Relaxed structures from a DFT study of interstitial O near the interface of amorphous HfO2 on amorphous In2O3

They can include metastable forms and reference structures, such as a clean host or a free molecule. Learned potentials proposed many of the starting structures, and made any amorphous part.

A periodic cell (Hf40In52O159, charge +1, net moment 1 μB), relaxed in r2SCAN:
251
Lattice="11 0 0 0 11 0 0 0 26.2338" pbc="T T T"
O 10.883 9.495 0.013
Hf 7.715 8.146 0.225
Hf 5.513 5.523 0.286
O 9.526 7.164 0.291
O 5.844 9.488 0.253
O 10.95 4.583 0.416
O 3.83 6.49 0.528
O 1.06 0.845 0.565
In 1.765 5.701 0.642
In 9.828 0.229 0.659
O 7.723 0.874 0.763
O 2.699 3.69 0.989
O 2.787 9.702 1.125
In 5.714 0.362 1.388
In 0.744 2.907 1.387
In 4.31 8.318 1.417
O 3.773 1.295 1.589
O 6.442 7.228 1.623
O 8.661 9.359 1.667
O 9.892 2 1.894
In 10.722 8.351 1.901
In 7.912 2.875 2.028
O 5.551 4.644 2.065
O 1.512 7.29 2.101
In 2.115 0.177 2.453
O 6.083 2.044 2.639
In 4.182 3.1 2.681
O 0.988 4.784 2.871
O 8.189 4.71 3.108
O 0.183 10.218 3.056
O 5.596 10.187 3.221
O 1.35 1.981 3.28
In 7.475 9.23 3.33
In 6.386 6.008 3.434
O 4.273 7.496 3.404
In 10.122 5.37 3.572
O 10.03 7.481 3.733
In 2.357 6.47 3.793
In 10.277 1.47 3.928
O 8.236 2.004 4.076
O 3.49 4.545 4.151
O 7.157 7.608 4.469
O 2.664 10.591 4.499
In 6.314 0.98 4.571
O 4.321 2.034 4.641
In 1.573 3.627 4.63
O 10.418 3.469 4.792
In 4.22 9.079 4.834
O 7.871 10.465 4.942
In 0.775 9.612 5.019
O 2.229 8.08 5.267
In 8.198 3.686 5.363
O 6.346 5.074 5.394
O 1.288 5.613 5.543
O 9.194 5.53 5.633
In 8.942 7.557 5.628
O 10.717 0.502 5.695
In 4.757 3.749 5.813
In 3.19 0.902 6.134
O 5.084 10.726 6.144
O 6.67 2.456 6.195
O 1.831 2.591 6.423
O 10.355 8.922 6.458
O 4.599 7.953 6.622
In 8.993 10.589 6.651
In 10.75 4.917 6.905
In 2.607 6.758 6.972
In 5.993 6.381 7.138
O 4.149 5.233 7.24
O 7.564 7.937 7.155
In 0.326 1.639 7.539
O 4.204 2.371 7.471
O 9.699 3.141 7.517
O 1.885 10.939 7.624
In 5.721 9.396 7.828
In 6.023 1.446 7.884
O 1.517 5.021 8.122
O 7.406 10.824 8.055
O 10.006 6.38 8.245
O 10.128 0.14 8.39
In 2.954 3.651 8.541
O 1.65 7.721 8.53
O 7.265 5.192 8.602
In 0.407 9.358 8.554
O 4.722 0.002 9.014
In 8.258 7.211 9.04
O 5.928 7.705 9.059
O 1.499 2.2 9.378
In 8.762 3.624 9.376
In 2.684 0.393 9.616
O 6.631 2.427 9.625
In 0.618 6.132 9.615
O 9.585 8.867 9.639
In 8.647 10.863 9.961
O 4.045 4.214 10.177
In 6.037 4.501 10.179
O 10.435 4.496 10.25
O 1.387 9.995 10.423
O 9.34 1.882 10.622
O 6.715 10.082 10.838
In 5.596 0.881 10.868
In 0.369 2.845 11.125
O 7.905 7.338 11.138
In 5.685 8.047 11.083
O 3.581 7.433 11.196
O 7.81 4.319 11.347
O 3.617 1.194 11.355
O 0.472 7.156 11.403
O 1.712 4.644 11.667
O 5.701 5.948 11.725
In 9.696 8.285 11.747
In 2.024 8.604 11.832
In 3.638 5.435 11.924
O 9.12 10.311 11.986
O 6.747 1.273 12.516
In 8.315 2.647 12.452
O 0.943 1.526 12.774
In 0.118 5.503 12.81
In 7.594 5.947 12.751
O 10.246 3.637 12.95
In 3.026 2.269 13.067
O 5.973 8.701 13.088
O 4.416 3.8 13.185
In 7.279 10.342 13.157
O 0.309 8.992 13.312
O 9.456 6.837 13.366
In 10.451 10.893 13.439
O 3.252 9.062 13.463
O 9.259 1.539 14.028
O 7.244 3.577 14.249
O 1.657 3.762 14.257
O 3.843 6.238 14.387
O 6.508 6.162 14.55
O 3.646 1.006 14.611
Hf 0.127 2.556 14.619
Hf 4.771 8.136 14.568
O 8.907 9.442 14.56
O 0.692 6.308 14.688
In 2.306 10.333 14.778
Hf 5.406 4.32 14.866
O 6.923 0.355 15.125
Hf 10.503 7.987 15.079
O 0.553 0.431 15.182
Hf 2.318 5.309 15.432
Hf 7.968 2.187 15.633
O 9.724 3.575 15.695
O 6.502 8.54 15.699
O 1.399 8.629 15.739
O 4.06 9.717 15.878
O 3.619 3.809 15.974
Hf 4.961 0.64 16.175
O 9.172 6.476 16.208
O 5.929 2.581 16.273
Hf 8.078 10.001 16.424
Hf 7.174 6.829 16.478
O 9.169 0.776 16.583
O 0.915 2.38 16.615
O 5.762 5.31 16.739
O 10.042 9.195 16.821
O 3.194 6.687 16.936
O 4.196 7.597 16.869
Hf 9.422 4.704 17.306
O 1.623 4.951 17.317
Hf 0.091 0.752 17.422
O 8.074 3.193 17.507
O 6.271 10.696 17.458
O 3.644 1.084 17.616
Hf 2.208 8.517 17.562
Hf 2.583 3.075 17.673
O 7.813 8.33 17.812
O 1.462 10.344 17.94
Hf 6.282 3.942 18.048
O 0.642 7.452 18.211
O 7.685 5.588 18.275
O 4.427 3.375 18.573
O 10.593 4.423 18.844
Hf 9.871 8.603 18.812
O 8.518 10.349 18.795
O 1.515 1.64 18.977
O 10.094 1.536 19.054
Hf 6.581 9.674 19.122
O 3.166 9.043 19.321
Hf 2.949 0.15 19.437
Hf 1.201 5.782 19.429
O 5.841 7.843 19.442
O 2.146 3.869 19.637
O 3.145 6.244 19.631
O 9.109 7.145 19.914
O 4.994 10.746 19.901
O 6.146 4.451 20.099
Hf 0.251 2.892 20.163
Hf 7.17 6.385 20.231
O 10.505 9.839 20.26
Hf 8.956 0.565 20.438
Hf 4.111 3.645 20.544
O 7.226 1.775 20.59
Hf 4.049 7.619 20.594
O 0.569 7.351 20.732
O 3.661 1.682 20.817
O 7.217 10.221 21.047
O 0.309 4.866 21.216
O 1.925 10.727 21.244
O 8.441 5.109 21.313
O 9.596 2.448 21.358
Hf 5.653 0.752 21.558
O 5.51 6.59 21.559
Hf 7.475 3.455 21.845
Hf 0.866 9.059 21.759
Hf 9.921 6.497 21.871
O 1.1 2.429 22.018
O 3.213 4.694 21.994
O 7.823 7.578 21.981
O 2.817 8.015 22.122
O 5.395 2.821 22.15
O 9.351 0.083 22.379
O 10.032 8.491 22.659
O 4.271 10.885 22.725
Hf 2.492 1.034 22.842
Hf 8.061 9.527 22.888
Hf 1.337 4.41 23.058
O 6.494 4.733 23.23
Hf 10.249 1.74 23.306
O 0.611 6.396 23.283
Hf 6.573 6.751 23.412
O 6.796 0.288 23.498
O 8.236 2.735 23.521
Hf 4.465 4.38 23.627
O 6.18 8.788 23.643
O 3.002 2.805 23.823
O 1.173 8.994 23.848
O 0.835 0.555 23.855
O 9.146 6.263 23.897
O 10.767 3.61 24.029
O 4.637 6.393 24.066
Hf 2.659 7.28 24.082
O 2.533 5.205 24.512
Hf 5.05 10.273 24.54
Hf 10.482 7.845 24.71
O 8.587 8.99 24.802
O 3.165 0.414 24.867
O 9.366 1.067 25.03
O 3.543 8.898 24.953
Hf 7.447 1.743 25.113
In 9.389 4.715 25.305
O 4.981 3.862 25.523
O 6.935 6.526 25.454
O 5.499 1.115 25.568
O 1.277 7.342 25.639
Hf 1.784 10.096 25.559
In 3.544 2.239 25.878
O 7.858 3.555 26.177

A periodic cell (Hf40In52O159, charge +2), relaxed in r2SCAN:
251
Lattice="11 0 0 0 11 0 0 0 26.2338" pbc="T T T"
O 10.884 9.504 0.021
Hf 7.713 8.163 0.217
Hf 5.53 5.534 0.3
O 9.522 7.17 0.278
O 5.853 9.502 0.255
O 10.963 4.577 0.441
O 3.843 6.5 0.537
In 9.823 0.236 0.643
O 1.072 0.842 0.575
In 1.799 5.671 0.566
O 7.735 0.885 0.755
O 2.707 3.684 1.006
O 2.752 9.655 1.162
In 5.736 0.374 1.388
In 0.752 2.891 1.383
In 4.346 8.331 1.419
O 3.782 1.283 1.6
O 6.455 7.243 1.641
O 8.659 9.357 1.676
O 9.9 1.99 1.898
In 10.698 8.354 1.898
In 7.929 2.89 2.033
O 5.553 4.644 2.077
O 1.461 7.216 2.088
In 2.123 0.172 2.469
O 6.103 2.047 2.645
In 4.191 3.093 2.693
O 1.013 4.815 2.909
O 8.229 4.747 3.029
O 0.191 10.206 3.068
O 5.592 10.183 3.215
O 1.363 1.989 3.281
In 7.453 9.205 3.325
In 6.46 5.962 3.434
O 4.243 7.515 3.395
In 10.126 5.358 3.592
O 10.037 7.474 3.74
In 2.377 6.46 3.803
In 10.28 1.447 3.919
O 8.248 2.032 4.101
O 3.499 4.53 4.172
O 7.146 7.59 4.484
O 2.659 10.58 4.508
In 6.328 0.977 4.567
O 4.332 2.017 4.647
In 1.584 3.621 4.657
O 10.44 3.455 4.758
In 4.213 9.07 4.835
O 7.876 10.454 4.929
In 0.773 9.598 5.036
O 2.222 8.063 5.281
O 6.399 5.027 5.401
In 8.27 3.621 5.502
O 1.3 5.597 5.577
In 8.943 7.543 5.615
O 10.7 0.482 5.693
O 9.226 5.514 5.666
In 4.786 3.726 5.821
In 3.186 0.884 6.134
O 5.084 10.703 6.15
O 6.675 2.412 6.221
O 1.819 2.571 6.44
O 10.352 8.897 6.476
O 4.603 7.921 6.611
In 8.976 10.561 6.655
In 10.771 4.934 6.971
In 2.628 6.736 6.989
In 6.013 6.353 7.119
O 4.174 5.205 7.248
O 7.589 7.893 7.165
O 9.634 3.132 7.441
In 0.309 1.603 7.529
O 4.197 2.339 7.468
O 1.869 10.903 7.604
In 5.709 9.361 7.822
In 5.998 1.384 7.877
O 1.544 5.002 8.144
O 7.393 10.776 8.069
O 10.071 6.38 8.348
O 10.105 0.122 8.391
In 2.951 3.601 8.544
O 7.271 5.162 8.6
O 1.641 7.673 8.557
In 0.373 9.306 8.561
O 5.926 7.671 9.041
O 4.702 10.963 9.011
In 8.26 7.177 9.06
In 8.674 3.52 9.348
O 1.474 2.164 9.367
In 2.659 0.356 9.597
O 6.615 2.41 9.599
In 0.713 6.031 9.733
O 9.558 8.855 9.662
In 8.63 10.819 9.981
O 10.394 4.384 10.096
O 4.009 4.181 10.197
In 6 4.493 10.164
O 1.338 9.987 10.404
O 9.3 1.831 10.632
O 6.67 10.052 10.848
In 5.572 0.863 10.858
In 0.335 2.811 11.11
O 7.875 7.331 11.142
O 3.53 7.482 11.136
In 5.648 8.051 11.052
O 3.595 1.171 11.326
O 7.761 4.287 11.359
O 0.432 7.146 11.443
O 1.624 4.729 11.532
O 5.655 5.961 11.66
In 9.662 8.264 11.779
In 1.959 8.62 11.835
In 3.598 5.449 11.933
O 9.051 10.286 12.032
O 6.709 1.244 12.514
In 8.29 2.611 12.46
In 7.535 5.939 12.729
O 0.961 1.541 12.783
O 10.232 3.633 12.903
In 0.129 5.501 12.896
In 3.046 2.233 13.051
O 5.903 8.645 13.079
O 4.432 3.764 13.157
In 7.201 10.298 13.168
O 0.25 8.974 13.302
O 9.415 6.786 13.374
O 3.197 9.185 13.43
In 10.379 10.846 13.514
O 9.275 1.535 14.042
O 3.551 6.315 13.983
O 1.637 3.849 14.189
O 7.279 3.453 14.268
O 6.369 6.036 14.49
Hf 4.563 8.102 14.497
O 3.68 0.988 14.604
Hf 0.14 2.588 14.595
O 8.886 9.383 14.614
O 0.611 6.245 14.829
In 2.252 10.399 14.794
Hf 5.455 4.134 14.857
O 6.94 0.286 15.123
Hf 10.441 7.935 15.135
O 0.524 0.492 15.204
Hf 2.368 5.361 15.412
O 6.318 8.465 15.586
Hf 7.995 2.104 15.677
O 9.717 3.542 15.705
O 1.273 8.709 15.705
O 3.614 3.796 15.902
O 3.889 9.663 16.02
Hf 4.945 0.578 16.2
O 9.026 6.418 16.157
O 3.615 7.041 16.231
O 5.935 2.492 16.283
Hf 7.037 6.771 16.422
Hf 8.078 9.951 16.465
O 9.203 0.689 16.622
O 0.966 2.459 16.589
O 5.764 5.175 16.698
O 9.93 8.949 16.923
Hf 9.366 4.71 17.286
Hf 0.157 0.822 17.439
O 1.885 5.078 17.368
Hf 2.43 8.563 17.405
O 8.082 3.152 17.53
O 4.143 7.35 17.526
O 6.313 10.745 17.476
O 3.638 1.09 17.607
Hf 2.628 3.102 17.661
O 7.481 8.333 17.68
O 1.445 10.328 17.927
Hf 6.303 3.905 18.088
O 0.865 7.455 18.133
O 7.638 5.586 18.276
O 4.444 3.366 18.577
O 10.659 4.48 18.741
O 8.585 10.207 18.835
O 10.084 1.579 19.034
O 1.511 1.656 18.961
Hf 10.21 8.6 18.962
Hf 6.6 9.686 19.139
Hf 1.29 5.807 19.349
O 3.135 9.057 19.343
Hf 2.946 0.158 19.45
O 2.146 3.861 19.627
O 5.845 7.906 19.572
O 3.22 6.127 19.791
O 9.075 7.258 19.845
O 4.993 10.782 19.887
Hf 0.246 2.947 20.142
O 6.141 4.483 20.112
Hf 7.164 6.42 20.225
O 10.606 9.988 20.338
Hf 8.969 0.575 20.425
Hf 4.099 3.721 20.54
O 7.234 1.818 20.569
O 0.496 7.5 20.593
Hf 4.045 7.641 20.608
O 3.672 1.729 20.811
O 7.217 10.277 21.055
O 0.317 4.945 21.165
O 9.603 2.493 21.339
O 8.46 5.157 21.285
O 1.978 10.764 21.277
Hf 5.642 0.808 21.529
O 5.503 6.587 21.589
Hf 7.487 3.494 21.834
Hf 9.921 6.56 21.841
Hf 0.913 9.117 21.805
O 1.104 2.489 22.006
O 3.2 4.697 22.041
O 7.834 7.603 21.983
O 5.401 2.872 22.146
O 2.806 8.05 22.131
O 9.328 0.142 22.38
O 10.04 8.545 22.653
O 4.291 10.944 22.735
Hf 2.505 1.092 22.849
Hf 8.055 9.575 22.892
Hf 1.327 4.467 23.033
O 6.52 4.759 23.247
O 0.654 6.48 23.199
Hf 10.254 1.791 23.293
Hf 6.563 6.782 23.405
O 6.809 0.31 23.527
O 8.238 2.753 23.505
Hf 4.485 4.392 23.632
O 6.178 8.815 23.641
O 0.838 0.598 23.833
O 3.029 2.828 23.852
O 9.2 6.297 23.888
O 1.18 9.036 23.877
O 10.761 3.67 24.016
O 4.627 6.408 24.072
Hf 2.667 7.307 24.089
O 2.498 5.232 24.538
Hf 5.059 10.31 24.536
Hf 10.476 7.887 24.702
O 8.591 9.024 24.806
O 3.167 0.428 24.883
O 9.387 1.117 25.03
O 3.55 8.918 24.97
Hf 7.46 1.77 25.105
In 9.396 4.762 25.329
O 4.987 3.888 25.536
O 6.938 6.546 25.452
O 5.506 1.142 25.579
O 1.261 7.342 25.63
Hf 1.797 10.116 25.582
In 3.567 2.25 25.889
O 7.866 3.583 26.178

A periodic cell (Hf40In52O159, charge +2), relaxed in r2SCAN:
251
Lattice="11 0 0 0 11 0 0 0 26.2338" pbc="T T T"
O 10.881 9.481 0.016
Hf 7.716 8.135 0.216
Hf 5.566 5.48 0.321
O 9.524 7.148 0.285
O 5.846 9.473 0.26
O 10.976 4.562 0.439
In 1.823 5.648 0.535
O 3.878 6.45 0.54
In 9.818 0.214 0.648
O 1.065 0.818 0.577
O 7.726 0.873 0.76
O 2.71 3.66 1.003
O 2.75 9.628 1.154
In 5.731 0.345 1.395
In 0.753 2.872 1.383
In 4.341 8.297 1.402
O 3.782 1.26 1.598
O 6.481 7.2 1.643
O 8.66 9.347 1.667
O 9.897 1.975 1.898
In 10.706 8.33 1.892
In 7.923 2.868 2.046
O 5.576 4.602 2.099
O 1.467 7.175 2.074
In 2.122 0.148 2.461
O 6.101 2.013 2.656
In 4.191 3.063 2.699
O 1.012 4.797 2.912
O 8.232 4.721 3.059
O 0.197 10.181 3.062
O 5.6 10.162 3.227
O 1.367 1.973 3.278
In 7.468 9.193 3.325
In 6.462 5.953 3.445
O 4.256 7.496 3.388
In 10.13 5.353 3.596
O 10.037 7.466 3.736
In 2.391 6.441 3.798
In 10.285 1.437 3.92
O 8.253 2.014 4.108
O 3.502 4.516 4.167
O 7.152 7.584 4.49
O 2.666 10.57 4.508
In 6.333 0.958 4.58
O 4.334 2.008 4.654
In 1.588 3.607 4.657
O 10.444 3.445 4.755
In 4.227 9.06 4.83
O 7.891 10.441 4.927
In 0.782 9.584 5.032
O 2.235 8.05 5.267
O 6.401 5.026 5.409
In 8.27 3.623 5.487
O 1.306 5.587 5.572
In 8.946 7.539 5.624
O 10.715 0.474 5.692
O 9.236 5.511 5.67
In 4.792 3.72 5.822
In 3.195 0.874 6.14
O 6.68 2.412 6.22
O 5.091 10.697 6.153
O 1.829 2.566 6.439
O 10.362 8.89 6.475
O 4.609 7.923 6.619
In 8.991 10.557 6.653
In 10.783 4.935 6.974
In 2.636 6.737 6.983
In 6.017 6.357 7.124
O 4.18 5.204 7.245
O 7.588 7.899 7.173
O 9.649 3.134 7.438
In 0.322 1.604 7.53
O 4.203 2.339 7.472
O 1.879 10.905 7.619
In 5.715 9.363 7.839
In 6.009 1.395 7.887
O 1.56 5.012 8.144
O 7.402 10.787 8.056
O 10.07 6.381 8.347
O 10.12 0.124 8.389
In 2.969 3.613 8.548
O 1.657 7.686 8.548
O 7.275 5.177 8.595
In 0.391 9.315 8.571
O 4.712 10.972 9.02
In 8.262 7.189 9.069
O 5.928 7.678 9.072
In 8.691 3.545 9.334
O 1.491 2.175 9.369
In 2.672 0.364 9.61
O 6.621 2.428 9.607
In 0.731 6.063 9.722
O 9.564 8.861 9.654
In 8.633 10.838 9.963
O 10.427 4.405 10.072
O 4.036 4.203 10.194
In 6.025 4.522 10.177
O 1.37 9.978 10.424
O 9.309 1.858 10.613
O 6.705 10.08 10.835
In 5.585 0.874 10.867
In 0.333 2.83 11.098
In 5.683 8.05 11.095
O 7.887 7.324 11.158
O 3.554 7.433 11.185
O 3.606 1.183 11.341
O 7.806 4.329 11.321
O 0.433 7.171 11.435
O 1.646 4.753 11.546
O 5.685 5.951 11.74
In 9.665 8.287 11.774
In 3.622 5.439 11.937
In 1.994 8.606 11.855
O 9.095 10.316 11.999
In 8.288 2.658 12.435
O 6.724 1.283 12.518
O 0.942 1.558 12.755
In 7.586 5.925 12.778
O 10.234 3.664 12.879
In 0.126 5.525 12.881
In 3.024 2.262 13.047
O 5.952 8.725 13.089
O 4.388 3.807 13.171
In 7.258 10.355 13.175
O 0.282 9.008 13.322
O 9.437 6.84 13.393
In 10.426 10.909 13.447
O 3.226 9.053 13.472
O 9.262 1.586 14.012
O 7.236 3.644 14.218
O 1.617 3.842 14.197
O 3.829 6.228 14.367
O 3.629 1.047 14.615
Hf 0.129 2.586 14.604
O 6.473 6.216 14.556
Hf 4.759 8.141 14.584
O 8.894 9.472 14.575
O 0.681 6.351 14.73
In 2.306 10.362 14.779
Hf 5.377 4.362 14.862
O 6.929 0.403 15.127
Hf 10.49 8.026 15.102
O 0.55 0.462 15.158
Hf 2.31 5.344 15.463
Hf 7.971 2.239 15.614
O 9.73 3.629 15.662
O 6.497 8.581 15.703
O 1.39 8.677 15.736
O 4.111 9.8 15.808
O 3.589 3.818 15.954
Hf 4.973 0.688 16.173
O 5.931 2.635 16.248
O 9.157 6.521 16.219
Hf 8.074 10.052 16.438
Hf 7.155 6.866 16.491
O 9.168 0.826 16.57
O 0.914 2.396 16.59
O 5.747 5.337 16.736
O 4.147 7.662 16.783
O 10.048 9.256 16.833
O 3.17 6.673 16.949
Hf 9.427 4.74 17.297
O 1.598 4.949 17.334
Hf 0.093 0.761 17.414
O 8.078 3.233 17.483
Hf 2.22 8.5 17.543
O 6.267 10.737 17.463
O 3.653 1.114 17.619
Hf 2.576 3.082 17.676
O 7.814 8.363 17.81
O 1.486 10.363 17.915
Hf 6.279 3.974 18.041
O 0.63 7.455 18.203
O 7.68 5.615 18.272
O 4.419 3.417 18.561
Hf 9.87 8.621 18.811
O 8.511 10.377 18.793
O 10.575 4.435 18.851
O 1.504 1.653 18.959
O 10.092 1.542 19.052
Hf 6.575 9.693 19.122
O 3.156 9.046 19.306
Hf 2.94 0.157 19.42
Hf 1.197 5.787 19.424
O 5.845 7.857 19.432
O 2.135 3.871 19.644
O 3.143 6.23 19.656
O 9.104 7.167 19.921
O 4.981 10.746 19.905
O 6.148 4.462 20.097
Hf 0.24 2.903 20.159
Hf 7.17 6.397 20.23
O 10.506 9.852 20.255
Hf 8.948 0.582 20.439
Hf 4.103 3.67 20.536
O 7.218 1.788 20.594
Hf 4.047 7.635 20.573
O 0.567 7.362 20.726
O 3.666 1.701 20.801
O 7.211 10.232 21.048
O 0.302 4.876 21.222
O 1.922 10.747 21.237
O 8.439 5.122 21.314
O 9.589 2.462 21.359
O 5.506 6.604 21.542
Hf 5.638 0.771 21.55
Hf 7.469 3.47 21.847
Hf 0.864 9.076 21.751
Hf 9.919 6.507 21.868
O 1.094 2.441 22.02
O 3.204 4.697 22.01
O 7.819 7.583 21.996
O 2.819 8.049 22.102
O 5.386 2.84 22.153
O 9.348 0.094 22.379
O 10.032 8.5 22.656
O 4.266 10.906 22.732
Hf 2.48 1.043 22.844
Hf 8.058 9.539 22.887
Hf 1.336 4.41 23.055
O 6.488 4.748 23.233
Hf 10.243 1.754 23.306
O 0.653 6.423 23.261
Hf 6.533 6.77 23.399
O 6.793 0.299 23.508
O 8.231 2.747 23.524
Hf 4.466 4.376 23.629
O 6.174 8.803 23.645
O 3.002 2.804 23.833
O 1.173 9.011 23.842
O 0.828 0.569 23.858
O 9.198 6.264 23.908
O 10.768 3.623 24.04
O 4.599 6.405 24.011
Hf 2.656 7.293 24.045
O 2.516 5.206 24.543
Hf 5.046 10.284 24.536
Hf 10.481 7.856 24.701
O 8.591 8.995 24.803
O 3.158 0.405 24.882
O 9.364 1.083 25.034
O 3.542 8.893 24.955
Hf 7.445 1.753 25.113
In 9.4 4.726 25.333
O 6.917 6.532 25.44
O 4.986 3.86 25.527
O 5.499 1.112 25.58
O 1.283 7.349 25.633
Hf 1.787 10.078 25.565
In 3.559 2.224 25.883
O 7.847 3.577 26.193

A periodic cell (Hf40In52O159, charge +2), relaxed in r2SCAN:
251
Lattice="11 0 0 0 11 0 0 0 26.2338" pbc="T T T"
O 10.882 9.481 0.015
Hf 7.717 8.135 0.215
Hf 5.566 5.48 0.32
O 9.525 7.148 0.284
O 5.847 9.473 0.259
O 10.977 4.562 0.438
In 1.823 5.648 0.534
O 3.879 6.45 0.54
In 9.819 0.213 0.648
O 1.066 0.817 0.577
O 7.727 0.873 0.76
O 2.711 3.659 1.002
O 2.751 9.627 1.154
In 5.732 0.344 1.394
In 0.754 2.872 1.383
In 4.342 8.297 1.402
O 3.783 1.259 1.597
O 6.481 7.201 1.643
O 8.661 9.347 1.666
O 9.898 1.974 1.897
In 10.707 8.33 1.892
In 7.924 2.868 2.046
O 5.577 4.602 2.098
O 1.468 7.174 2.074
In 2.123 0.148 2.46
O 6.102 2.013 2.656
In 4.192 3.062 2.699
O 1.012 4.796 2.911
O 8.232 4.719 3.06
O 0.198 10.18 3.062
O 5.601 10.162 3.226
O 1.368 1.972 3.278
In 7.469 9.192 3.324
In 6.463 5.952 3.444
O 4.257 7.496 3.388
In 10.131 5.353 3.596
O 10.037 7.466 3.735
In 2.392 6.44 3.797
In 10.286 1.436 3.92
O 8.254 2.013 4.107
O 3.503 4.515 4.167
O 7.153 7.583 4.49
O 2.667 10.569 4.508
In 6.334 0.957 4.58
O 4.335 2.007 4.654
In 1.589 3.606 4.656
O 10.445 3.444 4.755
In 4.228 9.06 4.83
O 7.892 10.44 4.927
In 0.783 9.584 5.032
O 2.236 8.049 5.267
O 6.402 5.025 5.408
In 8.271 3.622 5.485
O 1.306 5.587 5.571
In 8.947 7.539 5.623
O 10.716 0.473 5.691
O 9.237 5.51 5.67
In 4.793 3.72 5.821
In 3.196 0.873 6.14
O 6.681 2.412 6.219
O 5.092 10.697 6.153
O 1.83 2.566 6.439
O 10.363 8.89 6.475
O 4.61 7.923 6.619
In 8.992 10.556 6.652
In 10.783 4.934 6.974
In 2.637 6.737 6.983
In 6.018 6.356 7.123
O 4.181 5.204 7.244
O 7.588 7.898 7.172
O 9.65 3.134 7.438
In 0.323 1.604 7.529
O 4.204 2.339 7.471
O 1.88 10.905 7.618
In 5.716 9.362 7.838
In 6.01 1.395 7.886
O 1.561 5.012 8.143
O 7.403 10.786 8.056
O 10.071 6.381 8.346
O 10.121 0.123 8.389
In 2.97 3.612 8.547
O 1.658 7.686 8.548
O 7.276 5.177 8.594
In 0.392 9.315 8.571
O 4.713 10.972 9.019
In 8.263 7.188 9.068
O 5.929 7.678 9.072
In 8.692 3.544 9.333
O 1.492 2.175 9.369
In 2.672 0.364 9.61
O 6.622 2.428 9.606
In 0.731 6.063 9.721
O 9.565 8.861 9.654
In 8.634 10.838 9.963
O 10.428 4.405 10.07
O 4.037 4.203 10.193
In 6.026 4.522 10.177
O 1.371 9.978 10.424
O 9.31 1.857 10.613
O 6.706 10.08 10.835
In 5.586 0.874 10.867
In 0.334 2.83 11.097
In 5.684 8.05 11.095
O 7.888 7.324 11.158
O 3.555 7.433 11.185
O 3.607 1.182 11.341
O 7.807 4.329 11.32
O 0.434 7.171 11.435
O 1.647 4.753 11.545
O 5.686 5.95 11.74
In 9.666 8.287 11.774
In 3.623 5.439 11.936
In 1.995 8.606 11.854
O 9.096 10.316 11.998
In 8.289 2.658 12.434
O 6.725 1.283 12.517
O 0.943 1.559 12.755
In 7.587 5.924 12.778
O 10.235 3.664 12.879
In 0.127 5.525 12.881
In 3.025 2.262 13.046
O 5.952 8.726 13.089
O 4.388 3.807 13.171
In 7.258 10.355 13.175
O 0.283 9.008 13.322
O 9.438 6.84 13.393
In 10.426 10.909 13.447
O 3.227 9.053 13.472
O 9.263 1.586 14.011
O 7.236 3.644 14.217
O 1.617 3.843 14.196
O 3.83 6.228 14.368
O 3.629 1.048 14.615
Hf 0.13 2.586 14.603
O 6.474 6.216 14.556
Hf 4.759 8.142 14.583
O 8.894 9.472 14.575
O 0.682 6.352 14.73
In 2.307 10.362 14.779
Hf 5.377 4.363 14.861
O 6.929 0.404 15.127
Hf 10.49 8.027 15.102
O 0.55 0.463 15.158
Hf 2.311 5.344 15.463
Hf 7.972 2.239 15.613
O 9.731 3.63 15.662
O 6.497 8.581 15.703
O 1.391 8.677 15.736
O 4.111 9.8 15.808
O 3.59 3.818 15.953
Hf 4.974 0.689 16.173
O 5.932 2.636 16.247
O 9.158 6.521 16.218
Hf 8.075 10.052 16.438
Hf 7.156 6.866 16.49
O 9.168 0.826 16.569
O 0.915 2.397 16.59
O 5.747 5.338 16.736
O 4.147 7.662 16.783
O 10.049 9.257 16.833
O 3.17 6.673 16.949
Hf 9.428 4.74 17.297
O 1.599 4.949 17.334
Hf 0.094 0.761 17.413
O 8.078 3.234 17.483
Hf 2.22 8.501 17.543
O 6.268 10.737 17.463
O 3.654 1.115 17.619
Hf 2.577 3.082 17.676
O 7.815 8.364 17.81
O 1.487 10.364 17.913
Hf 6.28 3.974 18.041
O 0.631 7.455 18.203
O 7.681 5.616 18.271
O 4.419 3.419 18.56
Hf 9.87 8.621 18.81
O 8.511 10.377 18.793
O 10.575 4.435 18.851
O 1.505 1.653 18.959
O 10.092 1.542 19.051
Hf 6.576 9.693 19.122
O 3.156 9.046 19.306
Hf 2.941 0.157 19.42
Hf 1.198 5.788 19.425
O 5.845 7.857 19.431
O 2.135 3.872 19.643
O 3.144 6.23 19.656
O 9.105 7.167 19.92
O 4.981 10.746 19.904
O 6.149 4.463 20.096
Hf 0.24 2.903 20.159
Hf 7.171 6.397 20.23
O 10.507 9.851 20.254
Hf 8.948 0.583 20.439
Hf 4.104 3.67 20.536
O 7.219 1.788 20.594
Hf 4.048 7.635 20.573
O 0.568 7.362 20.726
O 3.667 1.701 20.8
O 7.212 10.232 21.047
O 0.303 4.877 21.222
O 1.923 10.747 21.236
O 8.439 5.122 21.314
O 9.59 2.462 21.358
Hf 5.639 0.771 21.549
O 5.507 6.604 21.542
Hf 7.47 3.47 21.846
Hf 0.865 9.077 21.75
Hf 9.919 6.507 21.868
O 1.094 2.441 22.02
O 3.205 4.697 22.009
O 7.82 7.583 21.995
O 2.82 8.049 22.102
O 5.387 2.84 22.152
O 9.349 0.094 22.379
O 10.033 8.5 22.656
O 4.267 10.906 22.731
Hf 2.481 1.043 22.844
Hf 8.059 9.539 22.887
Hf 1.337 4.41 23.055
O 6.489 4.747 23.233
Hf 10.244 1.754 23.306
O 0.653 6.423 23.262
Hf 6.535 6.77 23.399
O 6.794 0.299 23.507
O 8.232 2.747 23.524
Hf 4.467 4.376 23.629
O 6.175 8.803 23.645
O 3.002 2.805 23.833
O 1.174 9.011 23.842
O 0.829 0.569 23.858
O 9.197 6.264 23.908
O 10.769 3.623 24.04
O 4.601 6.404 24.011
Hf 2.657 7.293 24.045
O 2.517 5.207 24.543
Hf 5.048 10.284 24.535
Hf 10.482 7.855 24.7
O 8.592 8.995 24.803
O 3.159 0.405 24.882
O 9.365 1.083 25.034
O 3.543 8.893 24.955
Hf 7.446 1.753 25.113
In 9.401 4.726 25.333
O 6.918 6.532 25.44
O 4.987 3.86 25.527
O 5.5 1.112 25.579
O 1.284 7.349 25.633
Hf 1.788 10.078 25.565
In 3.56 2.224 25.882
O 7.848 3.576 26.193
